First-principles data

## zinc-blende GaAs in F-43m, vacancy of Ga, charge -1, spin 1, about C3v symmetry, nucleus: As with 4 Ga at 2.45 to 2.47 Å, 4.12 Å from the atom with the most spin, mean of 3 alike
DD-PBE0 on HSE06 geometries results
remark: probably depends on the cell's size; the isotropic part lacks core polarization
⁷⁵As isotropic hfcc: 4.01 MHz
axial component T of the As-75 hyperfine tensor (A∥ = a_iso + 2T): 5.92 MHz

## free pair of neutral arsenic and barium atoms, lowest-energy electronic solution found, vs. two non-interacting atoms
scalar-relativistic r²SCAN results
remark: not checked against measurements
interaction potential at an internuclear distance of 1.3 Å: 68.08 eV
interaction potential at an internuclear distance of 1.4 Å: 46.01 eV
interaction potential at an internuclear distance of 1.5 Å: 30.76 eV
interaction potential at an internuclear distance of 1.6 Å: 20.32 eV
interaction potential at an internuclear distance of 1.8 Å: 8.135 eV
interaction potential at an internuclear distance of 2 Å: 2.170 eV

## Pca2₁ HfO₂ with 12.5% Te on the cation sites, no applied stress, random alloy modelled by one Hf₂₈Te₄O₆₄ SQS, single-domain, axis convention: 1 the longest axis, 3 parallel to P on the fluorite-referenced branch
GGA-PBEsol results
remark: not checked against measurements
elastic modulus C44: 90 GPa
elastic modulus C55: 91 GPa
elastic modulus C66: 115 GPa

## wz-AlN:Li,Si with 12.5% Li and 25% Si as percentages of all cation sites, stress-free, Al₃₀Si₁₂Li₆N₄₈ SQS supercell, one configuration
GGA-PBEsol results
longitudinal acoustic velocity along c (open circuit): 10.52 km/s

## an O vacancy near the interface of Si4O5N2 on Si(001), 1.3 Å into the amorphous Si4O5N2 from interface 2, at a site bonded to 2 Si
HSE06 hybrid DFT results
remark: one site in one model; one charge is only metastable; this method missed its lab check; includes rebonding
mass-weighted structural difference between the equilibrium geometries in charge states +2 and 0: 9.0 amu^½ Å

## non-polar orthorhombic (Pbcn) HfO2 with Zr on 50% of the cation sites, with the dopants filling adjacent cation planes in turn, normal to the polar phase's c axis, stress-free, Hf16Zr16O64 cell
GGA-PBEsol results
shortest lattice parameter of the pseudocubic cell: 4.944 Å
middle pseudocubic lattice parameter: 5.200 Å
longest cell edge in the pseudocubic setting: 5.697 Å

## bixbyite In₂O₃ in Ia3̄, No. 206, interstitial H atom neighboring an O interstitial, q = +1
r2SCAN meta-GGA results
Bader effective charge of an individual O atom at a distance of 0.7 Å from the defect center: -0.71 e
net Bader charge of one oxygen atom located 1.7 Å from the center of the defect, for the lower-valued of 2 kinds of site there: -1.36 e
Bader charge on a single O atom at 1.7 Å from the defect centre, the higher of 2 distinct values there: -0.72 e
Bader effective charge of an individual In atom at a distance of 2.1 Å from the defect center: 1.96 e
Bader effective charge of an individual In atom at a distance of 2.6 Å from the defect center: 1.94 e
Bader effective charge of an individual O atom at a distance of 2.6 Å from the defect center: -1.28 e

## vacant O site near the boundary between non-crystalline Al₂O₃ and non-crystalline In₃GaZn₂O₈, d = 5.2 Å from interface 1 into a-Al₂O₃, local coordination 4 × Al
r2SCAN meta-GGA results
remark: one site in one model; shallow levels aren't counted; a nearby site is lower; a lower state of another sort isn't counted; a lower structure may be missing
charge state stable throughout the band gap of amorphous In₃GaZn₂O₈: 2 e